Calculations on Zn at the Σ3 (112)[1-10] symmetric tilt grain boundary in bcc W (substituting on the most open W site, one solute atom per 0.74 nm²) with r2SCAN (remark: this method missed its lab check) yield a segregation energy from a substitutional site in bulk W (negative if bound) of 0.14 eV.